Computed values

crystal  space group  method  resistivity times mean free path along worst axis [×10⁻¹⁶ Ω m²]
LaMg11Al  C2/m  DFT-r2SCAN  25.8
Nb2Pd9Cu  P4/mmm  DFT-r2SCAN  52.8
MgHf4Zn  P4/mmm  DFT-r2SCAN  26.9
Y5Au4Al  P4/mmm  DFT-r2SCAN  22.4